dehydrated amorphous SiO₂ with strained, exposed Si sites and 1.4 free OH/nm², surface O atom (bonded to Si, and to Hf of the adsorbate; 0.9 Å below the adsorbate-free surface's top heavy atom; one of 3 alike) beside reacted Hf(NEtMe)4 (split into C6H16HfN2 (on O and Si) and 2 × C3H8N (on Si)), at a coverage of 0.69/nm² by PBEsol ΔSCF on r2SCAN+rVV10 geometries (remark: its lab check passed, but had no case like this; one small patch, and a learned potential made the glass; the surface is metastable, as it has a lower form; other products may be lower) → O 1s core-level binding energy (CLBE, from the surface's pre-adsorption vacuum level, aligned to one measured peak) 536.37 eV, XPS chemical shift of O 1s from the substrate component -1.81 eV
amorphous Al2O3 with 7.2 OH per nm², surface O atom (bonded to H and 2 Al; donating an H bond to O; 2.5 Å below the adsorbate-free surface's top heavy atom) beside intact adsorbed Al(NMe2)3, coverage 0.90 per nm² by PBEsol ΔSCF on r2SCAN+rVV10 geometries (remark: its lab check passed, but had no case like this; one small patch, and a learned potential made the glass; the surface is metastable, as it has a lower form; at best metastable, as a reacted form is lower; a bond of the surface opens) → O 1s core-level binding energy (CLBE, from the surface's pre-adsorption vacuum level, aligned to one measured peak) 537.93 eV, XPS chemical shift of O 1s from the substrate component 1.89 eV